Simulation summary

Calculations on the neutral Se vacancy (site 1 of 4) in ordered In₀.₂₅Ga₀.₇₅Se (Pmm2, no. 25) (32-atom simulation cell) with TM yield a calculated widest gap near the Fermi level of 0.612 eV and a calculated gap between filled and empty levels of 0.612 eV.

Calculations on the neutral O vacancy (site 5 of 6) in BaLaZnNbO₆ (P1, no. 1) (40-atom simulation cell) with HSE06 yield a calculated widest gap near the Fermi level of 2.558 eV and a calculated gap between filled and empty levels of 2.558 eV.